Calculations on an In atom (bonded to 5 O; to 6 O without the defect; 2.30 Å from the defect) at an O vacancy with one H 2.7 Å away (charge -1; as H on metal; the missing O was bonded to 1 In and 2 Ga; the metals nearest to the vacant site are Ga at 0.8 Å, In at 2.3 Å, Ga at 2.8 Å, Ga at 3.2 Å and Ga at 3.5 Å) in amorphous In-Ga-O with In:Ga = 1:2 with LAK on r2SCAN geometries (remark: such values missed their lab check, which had only other elements; a learned potential made the glass; metals trap two of the electrons, and in HSE06 such forms are almost never as stable as charge +1; the sign means little, as η is near 1) yield an indium-115 quadrupolar coupling C_Q of 160 MHz.